We ran r2SCAN+D3(BJ) on Hf replacing Ta in TaZn₂Al₅ (C2/m, No. 12) (1 in every 4 substituted) and found that its near-Fermi-level density of states (DOS, window half-width ≈ 0.4 eV) is 0.339 states/eV per atom.
When Li replacing Pd (4-fold site) in La₂Pd₃CuAl₄ (P-4m2, No. 115) (1 in every 12 substituted) is calculated with AM05, the near-Fermi-level density of states (DOS, window half-width ≈ 0.4 eV) is 0.731 states/eV per atom.
We ran r²SCAN on Ge substituting for As (9-fold site) in SrRh6As4 (P-6m2) (1 in 12) and found that its near-Fermi-level density of states (DOS, window half-width ≈ 0.4 eV) is 0.453 states/eV per atom.
When ordered Zr₀.₅Ti₀.₅MoSi₂ (Pmm2, No. 25) is calculated with GGA-PBEsol, the near-Fermi-level density of states (DOS, window half-width ≈ 0.4 eV) is 0.635 states/eV per atom.